Relaxed structures from a DFT study of interstitial Be at the Sb core of the 30° Shockley partial in GaSb (F-43m)

They can include metastable forms and reference structures, such as a clean host or a free molecule. Learned potentials proposed many of the starting structures, and made any amorphous part.

The defect in the dipole's cell (BeGa288Sb288, charge -2), relaxed in r2SCAN:
577
Lattice="23.1983 -21.2788 1.0439 21.9976 21.2788 -0.9209 0 0 17.3492" pbc="T T T"
Sb 13.524 10.174 -0.389
Ga 31.081 11.106 -0.31
Sb 18.606 6.63 -0.2
Sb 26.137 6.629 -0.165
Ga 21.116 7.509 -0.164
Ga 28.631 7.52 -0.223
Sb 21.094 10.164 -0.177
Sb 28.602 10.172 -0.226
Ga 16.048 11.05 -0.25
Ga 23.601 11.051 -0.171
Sb 16.077 13.714 -0.219
Ga 26.114 14.598 -0.161
Ga 18.662 3.973 -0.128
Ga 26.205 3.976 -0.108
Sb 23.61 13.705 -0.132
Ga 18.602 14.591 -0.142
Sb 18.674 17.248 -0.052
Sb 26.151 17.25 -0.081
Ga 16.356 0.433 0.044
Ga 21.203 18.143 -0.015
Sb 13.89 -0.47 0.138
Ga 23.832 0.43 0.051
Ga 14.008 -3.119 0.293
Ga 29.068 -3.1 0.262
Sb 31.697 -7.512 0.433
Sb 34.232 -3.883 0.431
Ga 11.573 -6.694 0.472
Ga 34.215 -6.57 0.534
Sb 11.549 -4.058 0.474
Sb 9.072 -7.538 0.653
Ga 6.667 -3.163 0.818
Ga 36.78 -3.042 0.928
Sb 6.732 -0.478 0.913
Ga 4.282 0.45 1.004
Sb 44.585 -0.467 1.196
Ga 42.116 0.438 1.254
Sb 4.585 3.101 1.302
Sb 36.936 -0.395 1.405
Ga 7.144 3.961 1.38
Sb 7.191 6.629 1.485
Ga 37.322 4.052 1.622
Sb 37.36 6.691 1.657
Ga 9.728 7.482 1.688
Sb 12.34 3.014 1.836
Sb 34.835 3.22 1.823
Ga 32.365 7.578 1.794
Sb 32.343 10.217 1.823
Ga 12.261 11.089 1.752
Sb 10.18 -0.624 1.929
Ga 14.843 3.954 1.947
Sb 14.808 6.62 1.862
Sb 29.892 6.641 1.934
Sb 17.316 10.169 1.933
Ga 29.951 3.985 2.002
Sb 22.378 6.623 2.013
Ga 17.325 7.507 1.954
Ga 24.879 7.51 2.005
Sb 24.853 10.163 1.994
Ga 19.833 11.05 1.989
Ga 27.349 11.058 1.951
Sb 19.854 13.709 2.028
Sb 27.345 13.705 1.995
Sb 32.523 -0.439 2.127
Sb 19.94 3.086 2.062
Sb 27.467 3.088 2.063
Ga 22.441 3.968 2.075
Ga 22.369 14.598 2.05
Sb 22.444 17.253 2.141
Sb 25.135 -0.458 2.209
Ga 20.071 0.434 2.228
Ga 27.625 0.434 2.165
Ga 24.973 18.127 2.153
Sb 17.579 -0.454 2.256
Ga 12.589 0.38 2.291
Sb 20.269 -18.174 2.382
Ga 22.777 -17.277 2.352
Sb 22.842 -14.62 2.431
Ga 25.355 -13.736 2.446
Ga 22.834 -6.647 2.438
Sb 22.773 -3.992 2.367
Ga 17.737 -3.106 2.385
Ga 25.275 -3.111 2.372
Ga 17.855 -13.711 2.492
Sb 17.858 -11.061 2.517
Sb 25.376 -11.076 2.474
Ga 20.357 -10.181 2.472
Ga 27.893 -10.198 2.523
Sb 20.333 -7.528 2.452
Sb 27.883 -7.537 2.493
Ga 15.306 -6.651 2.525
Sb 15.254 -4 2.465
Sb 30.357 -3.985 2.474
Ga 32.866 -3.058 2.527
Ga 12.842 -10.181 2.64
Sb 12.813 -7.532 2.65
Ga 30.398 -6.646 2.574
Ga 10.249 -3.213 2.647
Sb 32.948 -11.111 2.686
Sb 35.482 -7.508 2.739
Ga 34.811 0.706 2.656
Ga 7.827 -6.64 2.842
Ga 38.015 -6.66 2.982
Sb 7.765 -4.011 3.045
Sb 38.072 -3.997 3.07
Ga 7.989 0.453 3.103
Ga 40.624 -3.136 3.168
Sb 3.099 -0.47 3.194
Ga 0.62 0.438 3.276
Sb 40.886 -0.48 3.405
Ga 38.423 0.386 3.505
Sb 8.408 3.064 3.572
Sb 38.545 3.078 3.73
Ga 36.112 7.576 3.836
Ga 10.988 3.861 3.927
Sb 10.993 6.558 3.898
Ga 33.63 4.177 3.982
Sb 33.592 6.785 3.976
Ga 13.513 7.487 4.004
Sb 13.52 10.17 3.95
Ga 31.095 11.071 4.02
Sb 18.602 6.626 4.139
Ga 28.638 7.525 4.11
Sb 28.602 10.173 4.108
Ga 16.043 11.053 4.089
Sb 16.067 13.721 4.122
Sb 16.147 3.081 4.156
Sb 31.213 3.093 4.154
Ga 18.66 3.967 4.211
Ga 26.205 3.97 4.226
Sb 26.145 6.625 4.169
Ga 21.114 7.51 4.174
Sb 21.1 10.168 4.159
Ga 23.608 11.065 4.166
Sb 23.633 13.722 4.203
Ga 18.594 14.592 4.2
Ga 26.13 14.659 4.176
Ga 31.281 0.41 4.306
Sb 23.715 3.083 4.252
Sb 18.655 17.25 4.295
Ga 21.182 18.141 4.316
Sb 21.382 -0.455 4.383
Sb 28.813 -0.458 4.387
Ga 16.29 0.434 4.414
Ga 23.87 0.431 4.365
Sb 24.016 -18.174 4.511
Ga 26.544 -17.284 4.528
Ga 21.504 -3.107 4.522
Sb 13.793 -0.485 4.533
Ga 19.029 -17.279 4.57
Sb 19.091 -14.621 4.641
Sb 26.608 -14.622 4.617
Ga 21.593 -13.733 4.608
Sb 21.607 -11.075 4.636
Ga 24.114 -10.192 4.638
Sb 24.096 -7.536 4.616
Ga 26.606 -6.658 4.646
Ga 19.073 -6.646 4.618
Sb 19.012 -3.994 4.551
Sb 26.549 -4.002 4.564
Ga 13.995 -3.134 4.642
Ga 29.054 -3.104 4.605
Ga 29.133 -13.742 4.687
Sb 29.164 -11.074 4.707
Ga 16.606 -10.179 4.693
Sb 16.579 -7.531 4.678
Ga 10.007 -0.939 4.73
Sb 14.113 -11.066 4.777
Ga 31.689 -10.19 4.826
Sb 31.702 -7.511 4.769
Ga 11.537 -6.664 4.835
Sb 34.25 -3.885 4.766
Ga 34.223 -6.572 4.867
Sb 11.509 -3.993 4.878
Sb 9.058 -7.566 4.983
Be 6.675 -3.152 5.127
Sb 4.329 -3.974 5.173
Ga 36.82 -3.086 5.243
Ga 34.897 0.701 5.168
Sb 6.888 -0.642 5.298
Ga 4.434 0.429 5.342
Sb 44.533 -0.467 5.544
Ga 42.053 0.439 5.628
Sb 4.61 3.091 5.642
Sb 37.176 -0.466 5.688
Ga 7.144 3.98 5.734
Sb 7.194 6.642 5.824
Ga 37.348 4.059 5.909
Sb 37.368 6.695 5.976
Ga 9.729 7.487 6.03
Sb 34.877 3.199 6.071
Ga 12.26 11.091 6.09
Sb 12.316 3 6.191
Sb 14.799 6.604 6.204
Ga 32.357 7.583 6.181
Sb 32.341 10.218 6.184
Ga 14.839 3.933 6.293
Ga 29.942 3.987 6.301
Sb 22.381 6.622 6.347
Sb 29.885 6.641 6.273
Ga 17.319 7.497 6.292
Ga 24.882 7.507 6.336
Sb 17.313 10.161 6.266
Sb 24.85 10.159 6.329
Ga 19.831 11.043 6.323
Ga 27.347 11.049 6.29
Sb 27.34 13.694 6.322
Sb 32.747 -0.38 6.409
Sb 19.949 3.085 6.397
Sb 27.46 3.087 6.402
Ga 22.448 3.968 6.41
Sb 19.856 13.701 6.36
Ga 22.369 14.595 6.375
Ga 24.972 18.128 6.393
Ga 20.118 0.434 6.532
Ga 27.578 0.432 6.543
Sb 22.445 17.25 6.455
Sb 17.638 -0.462 6.552
Sb 25.103 -0.462 6.565
Sb 20.258 -18.172 6.724
Ga 22.772 -17.278 6.692
Sb 22.77 -3.995 6.704
Ga 17.75 -3.116 6.713
Ga 25.271 -3.114 6.71
Sb 22.838 -14.619 6.77
Ga 17.862 -13.709 6.821
Ga 25.352 -13.732 6.784
Sb 25.377 -11.071 6.811
Ga 20.358 -10.182 6.807
Sb 20.332 -7.529 6.788
Sb 27.892 -7.527 6.831
Ga 22.832 -6.649 6.776
Sb 15.271 -4.019 6.795
Sb 30.38 -3.963 6.806
Ga 32.894 -3.018 6.849
Ga 12.572 0.388 6.765
Sb 17.86 -11.061 6.851
Ga 27.895 -10.191 6.864
Ga 15.32 -6.669 6.855
Ga 30.411 -6.63 6.908
Sb 32.948 -11.109 7.024
Ga 12.852 -10.218 6.957
Sb 12.836 -7.581 6.952
Sb 35.476 -7.507 7.08
Sb 7.745 -4.024 7.13
Ga 7.822 -6.656 7.175
Ga 10.271 -3.312 7.172
Ga 38.007 -6.655 7.331
Sb 38.051 -3.991 7.436
Ga 40.597 -3.122 7.514
Sb 3.112 -0.472 7.481
Ga 7.918 0.427 7.534
Ga 0.643 0.441 7.565
Sb 10.3 -0.702 7.783
Sb 40.765 -0.456 7.784
Ga 38.282 0.483 7.934
Sb 8.396 3.051 7.911
Sb 38.513 3.143 8.08
Sb 10.988 6.559 8.239
Ga 36.118 7.55 8.169
Ga 10.978 3.865 8.284
Ga 33.643 4.009 8.294
Sb 33.629 6.664 8.301
Ga 13.51 7.487 8.344
Sb 13.52 10.169 8.286
Sb 28.599 10.161 8.446
Ga 16.045 11.046 8.424
Ga 31.077 11.089 8.358
Sb 16.17 3.075 8.495
Sb 31.177 3.118 8.481
Ga 18.671 3.974 8.545
Sb 18.608 6.63 8.475
Sb 26.136 6.625 8.507
Ga 21.118 7.508 8.51
Ga 28.63 7.511 8.45
Sb 21.093 10.164 8.497
Ga 23.6 11.049 8.503
Sb 16.074 13.711 8.453
Sb 23.606 13.704 8.541
Ga 18.599 14.589 8.527
Ga 26.109 14.596 8.506
Ga 31.404 0.475 8.552
Sb 23.715 3.082 8.592
Ga 26.206 3.973 8.565
Sb 18.668 17.247 8.614
Sb 26.142 17.248 8.585
Ga 21.196 18.143 8.636
Sb 21.363 -0.457 8.729
Sb 28.912 -0.45 8.686
Ga 16.451 0.434 8.729
Ga 23.844 0.428 8.715
Sb 24.021 -18.174 8.843
Sb 14.007 -0.491 8.84
Ga 19.025 -17.273 8.912
Ga 26.547 -17.285 8.861
Sb 26.609 -14.623 8.948
Ga 21.588 -13.73 8.946
Sb 19.013 -3.999 8.888
Sb 26.557 -3.992 8.9
Ga 21.503 -3.11 8.86
Ga 29.067 -3.1 8.936
Sb 19.084 -14.614 8.981
Ga 29.135 -13.748 9.032
Sb 21.607 -11.072 8.974
Sb 29.163 -11.078 9.047
Ga 16.602 -10.194 9.031
Ga 24.115 -10.188 8.976
Sb 16.578 -7.544 9.018
Sb 24.099 -7.53 8.953
Ga 19.07 -6.652 8.956
Ga 26.611 -6.651 8.982
Ga 14.023 -3.156 8.972
Sb 14.108 -11.087 9.114
Sb 31.696 -7.51 9.108
Sb 34.231 -3.881 9.106
Ga 31.687 -10.19 9.165
Ga 11.612 -6.825 9.176
Ga 34.214 -6.568 9.208
Sb 11.615 -4.218 9.217
Sb 9.075 -7.559 9.31
Ga 6.652 -3.153 9.411
Ga 36.779 -3.04 9.601
Sb 6.675 -0.477 9.674
Ga 4.236 0.449 9.719
Sb 44.576 -0.466 9.842
Ga 42.11 0.441 9.911
Sb 4.579 3.097 9.991
Sb 36.937 -0.392 10.076
Ga 7.143 3.948 10.086
Sb 7.189 6.62 10.169
Ga 37.321 4.055 10.295
Sb 37.357 6.694 10.332
Ga 9.723 7.482 10.372
Ga 12.259 11.089 10.426
Sb 12.361 3.018 10.516
Sb 34.834 3.221 10.498
Sb 14.814 6.621 10.538
Ga 32.363 7.57 10.469
Sb 32.344 10.207 10.494
Ga 14.864 3.956 10.625
Sb 29.89 6.634 10.609
Ga 17.329 7.508 10.629
Sb 17.315 10.169 10.607
Ga 27.35 11.045 10.625
Sb 19.951 3.087 10.736
Sb 27.465 3.086 10.738
Ga 22.449 3.97 10.747
Ga 29.95 3.98 10.677
Sb 22.382 6.624 10.687
Ga 24.882 7.507 10.678
Sb 24.851 10.159 10.667
Ga 19.831 11.048 10.663
Sb 19.845 13.706 10.701
Sb 27.344 13.693 10.659
Ga 22.358 14.591 10.718
Sb 10.341 -0.69 10.785
Sb 32.522 -0.438 10.804
Ga 27.623 0.432 10.841
Sb 22.406 17.246 10.806
Ga 24.915 18.142 10.778
Sb 17.665 -0.462 10.925
Sb 25.132 -0.458 10.885
Ga 20.132 0.437 10.896
Ga 22.774 -17.275 11.024
Sb 22.772 -3.992 11.042
Ga 25.274 -3.111 11.047
Ga 12.723 0.403 10.97
Sb 20.266 -18.173 11.055
Sb 22.838 -14.618 11.104
Ga 25.352 -13.735 11.118
Sb 25.374 -11.075 11.148
Ga 20.355 -10.181 11.146
Sb 20.332 -7.528 11.128
Ga 22.833 -6.647 11.113
Sb 15.284 -4.02 11.139
Ga 17.762 -3.117 11.056
Ga 17.854 -13.712 11.167
Sb 17.857 -11.063 11.193
Ga 27.891 -10.197 11.203
Sb 27.881 -7.536 11.17
Ga 15.328 -6.671 11.196
Sb 30.356 -3.984 11.15
Ga 32.866 -3.057 11.202
Ga 12.866 -10.256 11.316
Sb 12.865 -7.63 11.331
Ga 30.397 -6.645 11.25
Ga 10.357 -3.279 11.35
Ga 34.812 0.707 11.331
Sb 32.946 -11.112 11.361
Sb 35.481 -7.508 11.412
Ga 7.839 -6.696 11.512
Sb 7.844 -4.059 11.572
Ga 38.014 -6.659 11.654
Sb 38.071 -3.997 11.742
Ga 40.623 -3.134 11.837
Ga 8.084 0.386 11.805
Sb 3.008 -0.467 11.869
Ga 0.55 0.446 11.943
Sb 40.887 -0.478 12.071
Ga 38.423 0.389 12.175
Sb 8.446 3.024 12.246
Sb 38.542 3.081 12.406
Ga 36.116 7.564 12.524
Ga 11.012 3.859 12.619
Sb 11 6.555 12.57
Sb 13.521 10.173 12.623
Ga 33.629 4.177 12.659
Sb 33.591 6.785 12.653
Ga 13.515 7.492 12.678
Ga 31.098 11.062 12.694
Sb 16.167 3.08 12.832
Sb 31.212 3.092 12.83
Sb 18.608 6.629 12.813
Sb 26.145 6.624 12.844
Ga 21.117 7.508 12.848
Ga 28.638 7.52 12.785
Sb 21.094 10.164 12.833
Sb 28.604 10.168 12.782
Ga 23.601 11.049 12.84
Ga 16.043 11.056 12.764
Sb 16.065 13.723 12.796
Ga 26.113 14.594 12.845
Sb 23.715 3.084 12.929
Ga 18.669 3.973 12.884
Ga 26.205 3.969 12.902
Sb 23.609 13.704 12.876
Ga 18.591 14.591 12.874
Sb 26.155 17.247 12.921
Ga 23.876 0.431 13.049
Ga 31.279 0.41 12.983
Sb 18.646 17.249 12.97
Ga 21.169 18.144 12.993
Sb 21.39 -0.453 13.075
Sb 28.81 -0.458 13.064
Ga 16.381 0.431 13.059
Sb 24.002 -18.171 13.187
Ga 19.026 -17.278 13.244
Ga 26.531 -17.275 13.207
Sb 19.017 -3.994 13.234
Sb 26.546 -4 13.241
Ga 21.507 -3.107 13.201
Sb 13.922 -0.472 13.178
Sb 19.088 -14.619 13.317
Sb 26.602 -14.616 13.29
Ga 21.59 -13.731 13.282
Sb 21.604 -11.073 13.312
Ga 24.111 -10.191 13.313
Sb 24.093 -7.534 13.292
Ga 26.603 -6.656 13.322
Ga 19.076 -6.646 13.299
Ga 14.013 -3.131 13.294
Ga 29.053 -3.103 13.281
Ga 29.134 -13.753 13.372
Sb 29.164 -11.081 13.384
Ga 16.607 -10.181 13.373
Sb 16.584 -7.533 13.363
Sb 31.702 -7.511 13.443
Sb 34.251 -3.885 13.44
Sb 14.12 -11.082 13.477
Ga 31.688 -10.191 13.502
Ga 11.596 -6.729 13.484
Ga 34.223 -6.572 13.542
Sb 11.572 -4.101 13.524
Sb 9.091 -7.577 13.652
Ga 6.653 -3.118 13.787
Ga 34.901 0.7 13.844
Ga 36.824 -3.085 13.918
Sb 6.772 -0.458 13.968
Ga 4.311 0.443 14.009
Sb 44.506 -0.464 14.227
Ga 42.032 0.439 14.307
Sb 4.59 3.095 14.316
Sb 37.182 -0.465 14.362
Ga 7.16 3.925 14.412
Sb 7.199 6.605 14.498
Ga 37.349 4.057 14.591
Sb 34.877 3.199 14.746
Sb 37.369 6.693 14.666
Ga 9.729 7.479 14.701
Ga 12.259 11.089 14.764
Sb 10.211 -0.64 14.856
Sb 12.355 3.001 14.857
Sb 14.811 6.619 14.874
Ga 32.357 7.588 14.859
Sb 17.316 10.168 14.941
Sb 32.341 10.224 14.865
Ga 14.849 3.953 14.961
Ga 29.941 3.989 14.977
Sb 22.382 6.624 15.023
Sb 29.885 6.644 14.95
Ga 17.327 7.507 14.964
Ga 24.883 7.508 15.012
Sb 24.852 10.16 15.004
Ga 19.833 11.045 14.999
Ga 27.351 11.048 14.963
Sb 19.853 13.702 15.036
Sb 27.345 13.696 15
Sb 32.75 -0.381 15.084
Sb 19.948 3.088 15.075
Sb 27.46 3.088 15.079
Ga 22.447 3.969 15.087
Ga 22.365 14.59 15.056
Sb 22.42 17.246 15.138
Ga 24.931 18.144 15.116
Sb 17.635 -0.455 15.248
Ga 20.114 0.437 15.224
Ga 27.576 0.434 15.223
Sb 25.1 -0.46 15.251
Ga 12.567 0.359 15.312
Sb 20.251 -18.173 15.399
Ga 22.762 -17.274 15.367
Sb 22.834 -14.617 15.445
Sb 22.768 -3.993 15.386
Ga 17.747 -3.109 15.393
Ga 25.269 -3.112 15.389
Ga 17.861 -13.708 15.5
Ga 25.348 -13.729 15.459
Sb 17.859 -11.059 15.533
Sb 25.376 -11.069 15.485
Ga 20.357 -10.18 15.487
Ga 27.895 -10.19 15.537
Sb 20.33 -7.527 15.472
Sb 27.892 -7.526 15.504
Ga 15.317 -6.654 15.534
Ga 22.831 -6.648 15.455
Sb 15.266 -4.004 15.471
Sb 30.38 -3.963 15.481
Ga 32.895 -3.018 15.523
Ga 30.411 -6.63 15.582
Sb 32.947 -11.115 15.697
Ga 12.853 -10.21 15.653
Sb 12.838 -7.573 15.651
Ga 10.317 -3.12 15.679
Sb 35.476 -7.508 15.755
Ga 7.839 -6.687 15.84
Sb 7.853 -4.052 15.928
Ga 38.007 -6.655 16.007
Sb 38.053 -3.991 16.113
Ga 40.6 -3.123 16.196
Sb 3.064 -0.463 16.166
Ga 8.179 0.367 16.185
Ga 0.606 0.446 16.255
Sb 40.768 -0.458 16.472
Ga 38.284 0.478 16.616
Sb 8.435 3.026 16.596
Sb 38.515 3.137 16.759
Ga 10.992 3.87 16.937
Sb 11 6.563 16.907
Ga 36.115 7.563 16.856
Ga 33.644 4.012 16.969
Sb 33.629 6.668 16.978
Ga 13.515 7.494 17.013
Ga 31.407 0.476 17.226
Sb 16.158 3.082 17.167
Sb 31.179 3.12 17.156
Sb 23.713 3.084 17.269
Sb 21.346 -0.454 17.423
Sb 28.915 -0.449 17.361
Sb 24.013 -18.17 17.516
Ga 26.539 -17.275 17.531
Ga 21.495 -3.107 17.54
Ga 19.025 -17.274 17.591
Sb 26.607 -14.617 17.622
Ga 21.589 -13.731 17.623
Sb 24.101 -7.531 17.629
Ga 19.063 -6.645 17.638
Sb 19.002 -3.991 17.572
Sb 26.558 -3.992 17.575
Sb 19.085 -14.616 17.658
Ga 29.138 -13.752 17.694
Sb 21.609 -11.072 17.65
Sb 29.165 -11.081 17.716
Ga 16.598 -10.183 17.71
Ga 24.116 -10.189 17.652
Sb 16.568 -7.532 17.7
Ga 26.612 -6.65 17.656
Sb 14.102 -11.069 17.81
Ga 31.688 -10.193 17.837
